{"formula": "the product complex of the gas-phase ligand exchange NiCl2 + Zn(C2H5)2 → Ni(C2H5)Cl + Zn(C2H5)Cl", "case": "triplet", "xc": "ωB97X-D3(BJ)", "Zn-Cl distance (bond that the reaction forms) [Å]": 2.31, "Zn-Cl Mayer bond order (bond that the reaction forms)": 0.55}